AuLiCuPSe$_{4}$ (space group I$\bar{4}$) / DFT-HSE06 (remark: doubtful: the cell and its end members may not have kept one structure) / enthalpy of mixing ΔH$_{mix}$ from the I$\bar{4}$2m end members AuCu$_{2}$PSe$_{4}$ and AuLi$_{2}$PSe$_{4}$: 0.401 meV per atom